Simulation summary

At the r²SCAN+rVV10 level, tetragonal GaLa₂Te in P4/mmm shows a ρλ along the worst axis of 23.2 ×10⁻¹⁶ Ω m².